crystal & symmetry & functional & remark & enthalpy of formation [eV per atom] \\
\hline
Ni$_6$CuIn$_5$ & Pmm2 & PBEsol & - & -0.14 \\
ordered W$_{0.5}$Mo$_{0.5}$Te$_{0.5}$S$_{0.5}$Se & Pm & revTPSS & doubtful: it includes the strain energy of another functional's geometry & -0.57 \\